First-principles data

crystal; case; theory; remark; result
the gas-phase protolysis SnCl4 + HI → SnCl3I + HCl; -; r2SCAN-D4//ωB97X-D3(BJ); -; ΔH_rxn at 298 K -21.8 kJ/mol
F/a-Al2O3 at 7.2 F atoms nm⁻²; "surface Al atom (bonded to 2 F and 2 O; 1.0 Å below the surface's top heavy atom)"; r2SCAN ΔSCF on r2SCAN+rVV10 geometries; "its lab check passed, but had no case like this; one small patch, and a learned potential made the glass; the surface is metastable, as it has a lower form; its calibration, in a metal, may not carry over"; Al 2p3/2 XPS binding energy on the vacuum scale with single-line experimental calibration 81.18 eV
two-atom system of uncharged He and W in free space; lowest electronic state found, head-on collision, by centre-of-mass energy; scalar-relativistic PBE0; not checked against measurements; "classical turning point at 300 eV 0.4719 angstrom; classical turning point at 1000 eV 0.2976 angstrom; classical turning point at 3000 eV 0.1829 angstrom"
the gas-phase dissociative ionization e⁻ + Rh(SiH3)(CO) → Rh(CO) + SiH3⁺ + 2 e⁻; -; B2GP-PLYP-D3(BJ)//ωB97X-D3(BJ); not checked against measurements; reaction threshold energy from thermochemistry at 0 K 11.08 eV
Al(111)/w-Zn0.67Mg0.33O(0001)/Al(111) capacitor in short circuit; 8 cation planes thick, ordered alloy with zigzag chains of the rarer cation, fcc Al strained to fit the film, single domain, planes counted from the interface that the polarization points away from; r2SCAN+rVV10; "not checked against measurements; an electrode reconstructed; an interface reacted"; "out-of-plane polar off-centering of cations relative to anions in cation plane 7 0.66 angstrom; out-of-plane polar off-centering of cations relative to anions in cation plane 8 -1.15 angstrom"
amorphous In-Zn-O with In:Zn = 5:1; "In atom (neighbours O at 2.04, 2.04, 2.05 and 2.06 Å; H at 2.10 Å; nearest metal Zn at 3.10 Å; 2.1 Å from the defect) at interstitial H (charge 0; as H on metal; nearest metals Zn at 1.7 Å, In at 2.1 Å, In at 3.0 Å, In at 3.1 Å and In at 3.2 Å)"; r2SCAN; "a learned potential made the glass; the structure isn't a minimum in HSE06; this method's Ga and In couplings were 30 to 70% too small in two measured radicals; the isotropic part lacks core polarization; this form is never the stable one in HSE06"; "a_iso(¹¹⁵In) -193 MHz; A_min(¹¹⁵In) (hyperfine principal value of smallest magnitude) -180 MHz; A_mid(¹¹⁵In) (hyperfine principal value of intermediate magnitude) -199 MHz; ¹¹⁵In A-tensor principal value (largest by absolute value) -200 MHz"
oxygen interstitial in an platinum(111)/amorphous Al2O3/platinum(111) stack; 3.9 Å inside the electrode from interface 1, 9.9×10¹³ per cm²; PBEsol; one site in one model; Bader charge on O -0.75 e
amorphous In-Zn-O with In:Zn = 2:1; "O atom (bonded to 3 In; 3.28 Å from the defect) at an O vacancy holding one H (charge +1; as H on metal; the missing O was bonded to 3 In; nearest metals In at 2.0 Å, In at 2.1 Å, In at 2.8 Å, In at 3.3 Å and In at 3.7 Å)"; r2SCAN; "not checked against measurements; a learned potential made the glass; without the cell's charged background, about 0.2 eV higher per unit of positive charge; with the core hole its sign may differ"; "initial-state O 1s core-level shift (CLS) from the mean O binding energy in the defect-free film -0.22 eV; O 1s binding energy shift in the initial-state approximation, relative to the same atom without the defect 0.20 eV"